Crystal, Case, Method, Remark, IR band intensity per simulation cell (electric field along the surface normal) [km/mol]
Q³ α-cristobalite SiO2(101) surface (4.9 SiOH nm⁻²), "band of the antisymmetric deformation of CH3 bonded to In (4 modes per cell) at the reacting site after the step Hf-O-H* + InMe3 → Hf-O-InMe2* + CH4 (earlier: HfCl4 binds at O-H and loses Cl as HCl, then H2O replaces the grafted group's Cl with OH, releasing HCl (three times)), lateral cell size 1.6 nm²", rev-vdW-DF2, not checked against measurements; the product may have lower forms, 0.7